Computed values

formula  symmetry  system  method  remark  result  experimental value
CrRu₃Si₄  R3  with the lattice vectors of CrCo₃Si₄  DFT-PBE  -  density of electronic states g(E) within roughly 0.2 eV on either side of the Fermi level 0.600 states/eV per atom  -
Co₂AgPd₂Si₅  P4mm  -  DFT (LDA)  -  density of electronic states g(E) within roughly 0.2 eV on either side of the Fermi level 0.505 states/eV per atom  -
NbWO₄  Cm  -  DFT-r2SCAN  -  density of electronic states g(E) within roughly 0.2 eV on either side of the Fermi level 0.326 states/eV per atom  -
CuAl3  R-3m  -  DFT-PBE  doubtful  density of electronic states g(E) within roughly 0.2 eV on either side of the Fermi level 0.360 states/eV per atom  -
WRuIr₂  Pmm2  +2% [001] uniaxial strain, lateral dimensions fixed  DFT-PBEsol  -  density of electronic states g(E) within roughly 0.2 eV on either side of the Fermi level 0.581 states/eV per atom; mean Fermi velocity ⟨vF⟩ 5.024 10⁵ m/s; strain energy Es 10.18 meV atom⁻¹; σ (uniaxial, tension positive) 12.04 GPa  -
V2CN  P4/mmm  -0.8% biaxial strain in the (110) plane  DFT-PBE  -  density of electronic states g(E) within roughly 0.2 eV on either side of the Fermi level 0.659 states/eV per atom; mean Fermi velocity ⟨vF⟩ 4.523 10⁵ m/s; strain energy Es 2.563 meV atom⁻¹; mean biaxial stress (tension positive) -6.030 GPa  -
ordered Ge₀.₁₂₅Sn₀.₈₇₅  P4̄3m  +1.6% [110] uniaxial strain, lateral dimensions fixed  optB88-vdW  -  density of electronic states g(E) within roughly 0.2 eV on either side of the Fermi level 0.112 states/eV per atom; strain energy Es 1.781 meV atom⁻¹; σ (uniaxial, tension positive) 1.032 GPa  -
NaCl-type yttrium arsenide  -  -  DFT-PBEsol  -  density of electronic states g(E) within roughly 0.2 eV on either side of the Fermi level 0.117 states/eV per atom; unscreened plasma energy averaged over polarisation directions 2.553 eV; mean ρ0 × λ over crystal directions 55.46 10⁻¹⁶ Ω m²  -
InSbPAs  Pmm2  -  revTPSS  -  density of electronic states g(E) within roughly 0.2 eV on either side of the Fermi level 0.266 states/eV per atom  -
NiAs-type chromium arsenide  -  -  DFT-r2SCAN  -  density of electronic states g(E) within roughly 0.2 eV on either side of the Fermi level 0.487 states/eV per atom; near-EF spin polarization 41.90 %; largest single-site spin moment (m_max) 2.937 μB  CrAs (phase not stated): ordered moment = 1.7 μB (for Cr, helimagnetic, ambient pressure, neutron diffraction)
RhIrAl2  P4/mmm  -  DFT-PBE  -  density of electronic states g(E) within roughly 0.2 eV on either side of the Fermi level 0.317 states/eV per atom; mean Fermi velocity ⟨vF⟩ 4.526 10⁵ m/s  -
SnSSe  -  nanosheet, with the lattice vectors of WSSe  DFT (LDA)  -  density of electronic states g(E) within roughly 0.2 eV on either side of the Fermi level 0.607 states/eV per atom  -